{"formula": "amorphous SiBCN network in which 8% of the atoms are hydrogen (simulation cell Si28B24N54C8H10)", "case": "one N2 molecule, at one cell's lowest site, centred 3.06 Å from the nearest atom of the undisturbed glass, closest contact N to H 2.64 Å, at rest", "xc": "r²SCAN+rVV10", "remark": "the glass is a bond-switching model; for the intact gas, which may also react with the glass", "net AIM charge on the molecule [e]": -0.02, "length of the intramolecular bond (r_intra) [Å]": 1.113, "maximum displacement d_max of any glass atom [Å]": 0.02, "glass strain energy [eV]": 0.00}
{"formula": "polar orthorhombic (Pca21) ZrO2 with Ge on 3.12% of the cation sites and uncompensated vacancies on 3.12% of the O sites", "case": "stress-free, one quasi-random Zr31GeO62 cell, single domain, axis 1 the long one and 3 along the polarization as counted from fluorite", "xc": "DFT-HSE06", "remark": "not checked against measurements", "piezoelectric coefficient e33 [C m⁻²]": -1.34, "piezoelectric coefficient e31 [C m⁻²]": -1.90, "piezoelectric coefficient e32 [C m⁻²]": -1.89, "piezoelectric coefficient e15 [C m⁻²]": -0.29, "piezoelectric coefficient e24 [C m⁻²]": 0.63}
{"formula": "dissociative electron ionisation of an isolated VH2 molecule into VH⁺, atomic hydrogen and 2 outgoing electrons", "xc": "r²SCAN-D4//ωB97X-D3(BJ)", "remark": "not checked against measurements", "Eth (thermochemical, 0 K) [eV]": 9.65}
{"formula": "unsupported 6-cation-layer (001) slab cleaved from ferroelectric o-Hf0.5Zr0.5O2 (Pca21)", "case": "polar axis c, Hf and Zr in alternate planes, 1×2 cell, with 3 × (OH⁻ added on the positive face and H⁺ added on the negative face) per 53 Å² cell", "xc": "LDA on r²SCAN+rVV10 geometries", "remark": "not checked against measurements", "ΔE_bulk of the parent phase relative to the m-phase (P21/c) [meV per cation]": 43.9}
{"formula": "bixbyite In2O3", "sg": "Ia-3", "case": "chromium-for-indium substitution, charge 0, spin 3/2, on the In site with 6 O at a mean 2.18 Å, about S6 symmetry, nucleus: In with 6 O at 2.13 to 2.24 Å, 3.81 Å from the atom with the most spin, mean of 6 alike", "xc": "DFT-HSE06", "remark": "the isotropic part lacks core polarization", "Fermi contact hyperfine parameter a of ¹¹⁵In [MHz]": 10.5, "¹¹⁵In dipolar hyperfine coupling T (A∥ = A_iso + 2T) [MHz]": 0.48}
{"formula": "MoBr4 + Cl⁻ channel of DEA to gaseous MoClBr4", "xc": "CCSD(T)//ωB97X-D3(BJ)", "remark": "not checked against measurements; some of this molecule's thresholds have a large triples correction", "Eth (thermochemical, 0 K) [eV]": -1.68}
{"formula": "H-transfer step from adsorbed CH3NCH2 to the Ir(111) surface, CH3NCH2* → CH2NCH2* + H*", "xc": "RPBE//rev-vdW-DF2", "activation energy from the adsorbed reactant [eV]": 0.91, "apparent activation energy relative to the gas-phase reactant [eV]": 0.07}
{"formula": "In-Ga-Zn oxide (amorphous, 10:1:1 metal atomic ratio)", "case": "In atom (with a share of the trapped electrons; neighbours O at 2.12, 2.16, 2.16 and 2.16 Å; nearest metal Ga at 2.81 Å; 5.45 Å from the defect) at interstitial H (charge -1; as a hydroxyl; nearest metals In at 2.6 Å, Ga at 2.7 Å, In at 2.7 Å, In at 2.7 Å and In at 2.8 Å)", "xc": "DFT-r2SCAN", "remark": "not checked against measurements; a learned potential made the glass; it may ionize in a larger cell; metals trap two of the electrons, and in HSE06 such forms are almost never as stable as charge +1; without the cell's charged background, about 0.2 eV higher per unit of positive charge; with the core hole its sign may differ", "ΔEB(In 1s, initial state) with respect to the pristine-film In average [eV]": 0.42, "initial-state In 1s core-level shift (CLS) from the same atom's binding energy in the pristine structure [eV]": 0.21}
{"formula": "in-plane O divacancy in free-standing monolayer SnO", "xc": "DFT-HSE06", "remark": "an unsure charge correction; such values missed their lab check", "trap level Et − Ev (+2/+1) [eV]": 1.22, "trap depth Ec − Et (+2/+1) [eV]": 2.78, "absolute (+2/+1) transition level (vacuum level = 0) [eV]": -4.88}
{"formula": "4H-SiC", "sg": "P6_3mc", "case": "gallium-for-carbon substitution, 4H polytype, hexagonal (h) C site, charge +1, 2 unpaired electrons, no free-carrier scattering, 1e20 defects/cm³", "xc": "r²SCAN + T-matrix and Boltzmann transport", "remark": "this method missed its lab check on dopants that give free carriers; leaves out scattering by the defect's spin or reorientation", "mean rate of pure mass-difference scattering of phonons by defects at 2 THz [ns⁻¹]": 0.34, "mean rate of pure mass-difference scattering of phonons by defects at 3 THz [ns⁻¹]": 2.1, "mean rate of pure mass-difference scattering of phonons by defects at 4 THz [ns⁻¹]": 9.7, "mean rate of pure mass-difference scattering of phonons by defects at 6 THz [ns⁻¹]": 150, "mean rate of pure mass-difference scattering of phonons by defects at 8 THz [ns⁻¹]": 120, "mean rate of pure mass-difference scattering of phonons by defects at 12 THz [ns⁻¹]": 60}
{"formula": "α-cristobalite SiO2(101) with 4.9 single silanols per nm²", "case": "N atom (in a molecule with no bond to the surface; bonded to 2 C and Sn; accepting an H bond from O; one of 3 alike) of intact adsorbed Sn(NMe2)4, coverage 0.61 per nm²", "xc": "r²SCAN+rVV10", "bond length d(N-C) [Å]": 1.47, "bond length d(N-Sn) [Å]": 2.07, "r(H···A) as hydrogen-bond acceptor from O–H [Å]": 1.68, "Δz above the uppermost heavy atom of the adsorbate-free surface [Å]": 1.9}
{"formula": "ZnGaInO4", "sg": "P2/m", "case": "tin-for-gallium substitution paired with an oxygen vacancy, with its cations ordered, on the O site with 2 Ga + 2 Zn neighbours at a mean 1.99 Å, net spin 1 μB at charge +2 and 0 μB at charge +1", "xc": "r²SCAN + one-dimensional multiphonon theory with HSE06 coupling", "remark": "one charge is never the lowest (negative U); the pair isn't bound at some charges; other routes probably dominate; such values missed their lab check badly, and real capture can be far faster", "σn (direct multiphonon, 300 K, q = +2) [cm²]": 2.6e-14, "direct multiphonon-emission cross section for valence-band hole capture at room temperature, q = +1 [cm²]": 1.3e-22}
{"formula": "V_O in the a-HfO2/W(110) stack (two W(110) electrodes, O excess of 6.2 nm⁻²)", "case": "9.6 Å from the electrode's outer plane at interface 1, in the amorphous HfO2, at a site bonded to 3 Hf, 8.8×10¹³ per cm²", "xc": "DFT-HSE06", "remark": "one site in one model; only metastable here", "defect charge state q at the Fermi level of the electrode [e]": 0.00, "change in the electrode's Bader electron count caused by the defect": -0.01, "smallest Hf-Hf separation across the vacancy [Å]": 3.44}
{"formula": "(La, Li) co-doped anatase TiO2 (1 La_Ti + 1 Li_i in 8 f.u.)", "case": "lowest arrangement found, stress-free, space group P1, the ideal anatase cell's axes a ≤ b", "xc": "r²SCAN+rVV10", "remark": "not checked against measurements; the cell is polar, so this may be a frozen ferroelectric's response; includes local shifts around the defects", "ionic polarization calculated from formal charges [μC cm⁻²]": 12.2}
{"formula": "beta-Si3N4", "case": "germanium-for-silicon substitution paired with hydrogen in an interstitial position, charge +1, C1 symmetry, local vibrational mode: the 2nd highest of 4, a bend or wag of H across its bond to N", "xc": "RPBE at r²SCAN's lattice", "harmonic wavenumber ν̃ [cm^-1]": 1360}
{"formula": "Sc_Al substitutional defect at the coincidence interface between Al3Sc(111) and O-terminated SiO2(0001) (α-quartz)", "case": "one antisite atom per 0.87 nm², matched at 3:4 surface cells, rotated by 30°, SiO2 strained by 1.7% and 1.7%", "xc": "RPBE", "remark": "the same calculation in r2SCAN missed its lab check; an idealized interface, with no sites tried inside the SiO2; the partner has distorted; a lower structure may exist; the conductor would break within itself first; the fracture surfaces are metastable; the bare oxygen-rich face may have a lower form", "Rice–Wang change in the work of separation per antisite atom on the Al3Sc fracture surface (negative if embrittling) [eV]": 0.97}
{"formula": "monoclinic ZrO2", "sg": "P2_1/c", "case": "beryllium-for-zirconium substitution", "xc": "DFT-HSE06", "remark": "the host's gap may be too narrow", "trap level Et − Ev (+2/+1) [eV]": 1.00, "trap depth Ec − Et (+2/+1) [eV]": 4.27}
{"formula": "gaseous Co(SiCl3)", "case": "name: (trichlorosilyl)cobalt", "xc": "r²SCAN-D4//ωB97X-D3(BJ)", "remark": "not checked against measurements", "ionization energy without geometry relaxation [eV]": 8.39, "EA_v [eV]": 1.56}
{"formula": "interface between N-terminated rocksalt TiN(111) and fcc Ir(111)", "case": "listed from the bottom up, matched at 13:16 surface cells, strained by up to 0.4%, each crystal's close-packed rows turned from the last one's by 14°", "xc": "RPBE", "remark": "the same calculation in r2SCAN missed its lab check; an idealized interface", "work of adhesion (WoA) at the bottom TiN/top Ir interface [J m⁻²]": 1.17}
{"formula": "fluorinated beta-Ga2O3(010), 11.6 F/nm²", "case": "ligand transfer F* + HCOOH → HCOO* + HF, which hands HCOO to a top Ga atom (originally bonded to 3 F and 2 O), 1.37 nm² cell", "xc": "rev-vdW-DF2//r²SCAN+rVV10", "remark": "not checked against measurements; the product has a lower form; the surface is metastable, as it has a lower form", "energy change of reaction, separated reactants to products after desorption [eV]": -0.53, "reaction energy of the product desorption step [eV]": 0.80}
{"formula": "the reaction AlHI* → AlH* + I* on Al-terminated Al3Ti(110)", "xc": "rev-vdW-DF2", "remark": "this method puts whole depositions too far uphill", "reaction energy E_rxn, non-interacting separate adsorbates [eV]": 0.16}
{"formula": "the gas-phase reaction La(iPrCp)3 + H2O → La(iPrCp)2(OH) + iPrCpH", "xc": "ωB97M-V//PBE0-D3(BJ)", "remark": "not checked against measurements; the saddle lies below the separated products; the barrier from the reactants' complex may be much higher", "Δ‡H (one step, 298 K, from separated reactants) [kJ/mol]": 35.1, "Δ‡G (one step, 298 K, 1 bar, from separated reactants) [kJ/mol]": 79, "Δ‡G (one step, 500 K, 1 bar, from separated reactants) [kJ/mol]": 110, "Δ‡G (one step, 700 K, 1 bar, from separated reactants) [kJ/mol]": 140}
{"formula": "In-Ga-Zn oxide (amorphous, 3:1:2 metal atomic ratio)", "case": "O atom (bonded to 1 In and 3 Zn; 3.48 Å from the defect) at an O vacancy (charge 0; the missing O was bonded to 3 In; nearest metals In at 1.3 Å, In at 1.9 Å, In at 2.6 Å, In at 3.6 Å and Zn at 3.8 Å)", "xc": "HSE06 on r²SCAN geometries", "remark": "such values missed their lab check; a learned potential made the glass", "¹⁷O quadrupole coupling constant (C_Q) [MHz]": 1.58}
{"formula": "wurtzite Al0.67Sc0.33N with 2.08% Zn and 2.08% Hf on the cation sublattice", "case": "stress-free, one quasi-random Al30Sc16HfZnN48 cell", "xc": "r²SCAN+rVV10", "static dielectric tensor component ε11 = ε22 at constant strain (3 ∥ c)": 9.57, "c-axis static dielectric constant, strain-clamped": 13.59}